DFT results

α-cristobalite SiO₂(101) with 4.9 F atoms per nm², ligand transfer F* + CH3COOH → CH3COO* + HF, which hands CH3COO to a top Si atom (originally bonded to 3 O and 1 F), 1.63 nm² cell by r2SCAN+rVV10 (remark: this method missed its lab check on barriers) → activation energy from the adsorbed state 0.97 eV, ETS relative to the separated reactants 0.43 eV, barrier for the reverse step, starting from the adsorbed products 0.50 eV, overall activation energy with desorption included, taken as the largest climb from any state to a later one 1.04 eV